Calculated properties

Crystal	Space group	Functional	Result
lead cadmium tin sulfide Pb2CdSn2S5	R-3m	DFT (r2SCAN)	volume 24.5 Å³ per atom
RbNaAg2Te2	P-3m1	MACE-MPA-0 (machine-learned potential)	lowest optical phonon at the zone centre (negative if imaginary) 39.48 cm⁻¹